| compound | space group | case | theory | remark | isotropic ⁷³Ge hyperfine coupling a [MHz] | axial ⁷³Ge hyperfine coupling b (A∥ = a + 2b) [MHz] |
|---|---|---|---|---|---|---|
| zinc-blende SiGe | F-43m | P on Si's site next to a vacancy of Si, an ordered alloy, charge 0, spin 1/2, about C1 symmetry, nucleus: Ge with 1 P at 2.44 Å and 2 Si at 2.48 to 2.49 Å, 3.48 Å from the atom with the most spin | r2SCAN on HSE06 geometries | the ground state is unsure; rough, as it's sensitive to the k-mesh; the isotropic part lacks core polarization | -52.8 | -0.85 |